First-principles data

crystal; symmetry; method; result
CdHg5Se2Te4; C2; Stillinger-Weber (force field); V/N 31.8 Å³/atom
AsNa₂S₄Sc; P2/m, no. 10; r2SCAN+D3(BJ)-ATM; V/N 19.8 Å³/atom
NaScOsH6; F-43m; PET-MAD-S 1.6 (machine-learned potential); "polycrystalline longitudinal sound velocity 5.036 km s⁻¹; transverse elastic wave velocity in the polycrystal 2.886 km s⁻¹; θD^el 464.5 K"
Ni5Sn; Cmmm; PBEsol+DMFT; "largest paramagnetic-state d-shell local moment at long times 0.200 Bohr magnetons; largest instantaneous d-shell magnetic moment 1.015 Bohr magnetons; m*/m_band 1.844"